Simulation summary

We ran r2SCAN ΔSCF on r2SCAN+rVV10 geometries on a surface Mg atom (bonded to 5 O, and to Br of the adsorbate; 0.1 Å above the adsorbate-free surface's top heavy atom) beside reacted HBr (split into Br (on Mg) and H (on O)) on pristine MgO (100) facet (coverage = 0.71/nm2) (remark: its lab check passed, but had no case like this; its calibration, in a metal, may not carry over; other products may be lower) and found that its core-level Mg 2p3/2 binding energy (from the vacuum level of the adsorbate-free surface, calibrated to one measured line) is 53.85 eV.